First-principles data

When adsorbed CH2CH2OH on Ru(0001) (cyclopentadienyl precoverage 1.9 nm⁻²) (1.59 nm² cell) is calculated with rev-vdW-DF2, the closest C(ads)–Ru(surf) contact is 2.17 Å, the closest H(ads)–Ru(surf) contact is 2.01 Å, the closest O(ads)–Ru(surf) contact is 2.25 Å, the maximum C–H bond distance in the adsorbate is 1.15 Å, the r(C–C) within the adsorbate is 1.52 Å and the internal C-O bond length of the adsorbate is 1.46 Å. When CH2NC on the Al/Ru-terminated (110) surface of RuAl is calculated with rev-vdW-DF2, the closest C(ads)–Ru(surf) contact is 1.98 Å, the closest C(ads)–Al(surf) contact is 2.54 Å, the maximum C–N bond distance in the adsorbate is 1.31 Å and the maximum C–H bond distance in the adsorbate is 1.10 Å.